Task: estimate the r²SCAN result for orthorhombic Ti2ZrHfO8 (#21) (remark: doubtful).
Answer: m_h* (harmonic average over directions) 2.608 mₑ

Task: estimate the PBEsol+U result for a freestanding sheet of ZnH2O2 (remark: doubtful).
Answer: m_h* (harmonic average over directions) 1.318 mₑ

Task: estimate the rSCAN result for rhombohedral Ta2LiKO6 (#155).
Answer: m_h* (harmonic average over directions) 2.037 mₑ

Q: What does SCAN give for wurtzite MgO (P63mc) (at 6 GPa)?
A: The m_h* (harmonic average over directions) is 0.908 mₑ.

Task: estimate the GGA-PBEsol result for trigonal CdZn2Mg3S3Se3 (#157) (+1.2% [0001] uniaxial strain).
Answer: m_h* (harmonic average over directions) 0.338 mₑ, total energy per atom referenced to zero strain 0.704 meV/atom and applied uniaxial stress (σ > 0 for tension) 0.819 GPa

Task: estimate the r²SCAN result for orthorhombic CSi3O8 (#65).
Answer: m_h* (harmonic average over directions) 1.374 mₑ

Task: estimate the GGA-PBEsol result for rhombohedral BaSrTi2O6 (BST50) (#160) (+2% equibiaxial strain in (0001)).
Answer: m_h* (harmonic average over directions) 1.220 mₑ, total energy per atom referenced to zero strain 9.626 meV/atom and average in-plane stress (tensile positive) 6.222 GPa

Q: What does SCAN give for monoclinic Ta2LuLaO8 (#3) (constrained to the YLuTa2O8 lattice) (remark: doubtful: the cell isn't fully relaxed)?
A: The m_h* (harmonic average over directions) is 2.021 mₑ.